Simulation summary

We ran r2SCAN on an atomically thin sheet of Ag2WSe4 in I-42m (2 layers) and found that its ionization potential (IP) is 5.3 eV.